DFT results

Crystal	Symmetry	Functional	Average interband contribution to Im(ε) in the 800–2500 nm range
YSbTe	P4/nmm	r2SCAN+rVV10	11
BaSrAgGe3	Fmmm	r2SCAN	16
ordered NiGe0.25Si0.75	Pm	r2SCAN	15
Ta6S	C2/c	r2SCAN	46
Sr2PtSn	P2_1/m	r2SCAN	19
Y2CSb	P6_3/mmc	r2SCAN	14
Ta10Ga6B	P-31m	r2SCAN	33
Ba2Ru2Ge2N	C2/m	r2SCAN	20
Au7Zn5	C2/m	r2SCAN	46
Y2NiRh2	Immm	r2SCAN	35
CrFe2Ni	I-4m2	r2SCAN	36
La2MgIr2	C2/c	r2SCAN	31
Ti5VZn2	I4/mmm	r2SCAN	34
Y2BC2	I4/mmm	r2SCAN	8.4
Rh2IrZn	P4/mmm	r2SCAN	76
PtCu6Au5	Immm	r2SCAN	30